Compound; Method; Ga-L bond length in the reactant (L = leaving ligand, bound through H) [Å]; sum of Wiberg-Mayer bond orders to the leaving ligand; Relaxed force constant of the breaking bond [N/m]; Bader charge of the leaving ligand in the reactant [e]; Vertical electronic dissociation energy (unrelaxed fragments) [kJ mol⁻¹]
gas-phase reaction GaH2Cl → GaHCl + H; PBE0-D3(BJ); 1.540; 0.92; 241; -0.35; 331